DFT results

| crystal | space group | method | plasma frequency [eV] | rms Fermi velocity [×10⁵ m/s] | resistivity times mean free path [×10⁻¹⁶ Ω m²] | lowest plasma frequency [eV] | highest plasma frequency [eV] | resistivity times mean free path along best axis [×10⁻¹⁶ Ω m²] |
|---|---|---|---|---|---|---|---|---|
| SrMgSn | P4/nmm, no. 129 | DFT (r2SCAN) | 0.61 | 3.29 | 481 | 0.25 | 0.73 | 343 |
| Sr2InBiAs | P21/m, no. 11 | r²SCAN+rVV10 | 4.06 | 10.3 | 31.8 | 0.65 | 5.32 | 19.0 |
| TaNb2Mn8Al | P3m1, no. 156 | DFT (r2SCAN) | 1.50 | 1.36 | 32.9 | 1.06 | 2.13 | 17.6 |
| Li4CdAl3 | P-4m2, no. 115 | DFT (r2SCAN) | 5.25 | 9.56 | 18.3 | 5.09 | 5.32 | 17.5 |
| YZr3N4 | Cmmm | DFT (r2SCAN) | 6.69 | 8.69 | 9.98 | 6.60 | 6.82 | 9.63 |
| La2PtP | R-3m, no. 166 | r²SCAN+rVV10 | 3.49 | 4.16 | 17.9 | 3.14 | 4.10 | 13.6 |
| Sc2Pt3Si2 | Pbam, no. 55 | DFT (r2SCAN) | 1.87 | 3.56 | 52.1 | 1.17 | 2.38 | 33.9 |
| Zr6CoNi | Amm2, no. 38 | DFT (r2SCAN) | 2.43 | 2.21 | 19.8 | 1.83 | 2.98 | 14.6 |
| Ca3Al2Ge4 | C2/m, no. 12 | DFT (r2SCAN) | 3.18 | 5.10 | 25.8 | 2.33 | 4.10 | 15.6 |
| FeRhCu2 | I-4m2, no. 119 | DFT (r2SCAN) | 5.48 | 5.40 | 10.5 | 5.04 | 6.27 | 7.04 |
| Mg2Ag5Sn | I4/mmm, no. 139 | DFT (r2SCAN) | 6.73 | 10.4 | 12.0 | 6.49 | 6.84 | 11.4 |
| TiNbSnC | P-3m1 | DFT (r2SCAN) | 4.64 | 5.32 | 13.1 | 2.37 | 5.43 | 9.64 |